Simulation summary

When CdAl4Sb4S (No. 82) is calculated with r2SCAN+rVV10, the incompressibility is 56 GPa. We ran r2SCAN+rVV10 on C15 HfW2 (No. 227) and found that its incompressibility is 236 GPa. We ran r2SCAN on LuY3N4 (No. 65) and found that its incompressibility is 173 GPa. When Ag3GeO4 (No. 2) is calculated with r2SCAN, the incompressibility is 54 GPa. When Pd2AgAu (No. 160) is calculated with r2SCAN, the incompressibility is 155 GPa. When CuSbTe (No. 31) is calculated with r2SCAN, the incompressibility is 63 GPa. When In4Sb2S9 (P-3c1) is calculated with r2SCAN, the incompressibility is 76 GPa. When As4O5Cl2 (No. 14) is calculated with r2SCAN+rVV10, the incompressibility is 11 GPa. When HoCoSi2 (Cmcm) is calculated with r2SCAN, the incompressibility is 137 GPa. We ran r2SCAN+U on Mg30NbVO32 (No. 123) and found that its incompressibility is 168 GPa. We ran r2SCAN on Hf3Mn2Ga6 (No. 59) and found that its incompressibility is 111 GPa. We ran r2SCAN on PbLaO (No. 129) and found that its incompressibility is 62 GPa. When Ag2BeSiS4 (I-4) is calculated with r2SCAN, the incompressibility is 74 GPa. We ran r2SCAN+rVV10 on SnS2 (No. 166) and found that its incompressibility is 35 GPa. Measurements on SnS2 (P-3m1) find a bulk modulus of 27.9 GPa. When BaCuCdF7 (No. 14) is calculated with r2SCAN+U, the incompressibility is 63 GPa. When InAlBi2 (No. 122) is calculated with r2SCAN, the incompressibility is 40 GPa. We ran r2SCAN on Co3Se8 (R-3) and found that its incompressibility is 81 GPa. We ran r2SCAN on ScNiCu2 (No. 139) and found that its incompressibility is 134 GPa. We ran r2SCAN on La2CuIn8 (No. 123) and found that its incompressibility is 57 GPa. When Sr2GaGeP (P21/m) is calculated with r2SCAN+rVV10, the incompressibility is 40 GPa. We ran r2SCAN on ZnAl4As4Se (No. 160) and found that its incompressibility is 73 GPa. We ran r2SCAN+D4 on IO3 (No. 2) and found that its incompressibility is 45 GPa. We ran r2SCAN on Na2CuO2 (No. 71) and found that its incompressibility is 74 GPa. We ran r2SCAN on Cu6MnTaSe8 (F-43m) and found that its incompressibility is 37 GPa.